Simulation summary

At the G0W0@HSE06 level, CuHgO2 (space group C2/m) (start: HSE06) shows a HSE06+G0W0 band gap of 2.70 eV, a smallest same-spin direct gap from G0W0 on top of HSE06 of 2.73 eV, a CBM exchange splitting (G0W0, HSE06 starting point) of 0.00 eV and a valence band edge spin splitting (HSE06+G0W0) of 0.00 eV.